Simulation summary

- cubic Pb2TiReO6 (No. 225): GGA-PBEsol DOS within ~0.2 eV of EF 0.423 states/eV per atom
- tetragonal BaPbTi2O6 (No. 123), under 10 GPa: PET-OMAD-S (machine-learned potential) (remark: without LO-TO splitting) ω_max(Γ) 731 cm-1